Calculated properties

TASK run on vanadium in place of silicon close to where SiO2 meets the polar surfaces of the 4H polytype of SiC, 1.3 Å into the 4H-SiC from interface 2, the C face, (000-1), of 4H-SiC against SiO2, at a site bonded to 4 C (remark: one site in one model; one charge is only metastable; includes a wider rearrangement of the stack; not converged with the cell's size) finished: thermodynamic transition level ε(-1/-3) relative to the 4H-SiC valence band maximum = 3.05 eV, thermodynamic transition level ε(-2/-3) relative to the 4H-SiC valence band maximum = 3.26 eV